First-principles data

Within PBEsol, a chromium-on-platinum substitution (CrPt) in L10 CoPt [P4/mmm, #123] (12.5% Cr doping) (remark: doubtful) is found to have a density of electronic states g(E) within roughly 0.4 eV on either side of the Fermi level of 1.165 states/eV per atom, a spin polarisation near the Fermi level of -52.99 %, a net magnetic moment of the simulation cell (spin only) of 12.79 μ_B and a maximum site-projected spin moment of 2.208 μ_B.